DFT results

Q: What does DFT-r2SCAN give for PdPt2Al6 intermetallic (No. 164)?
A: The 532 nm reflectivity contrast between light polarizations is 0 points.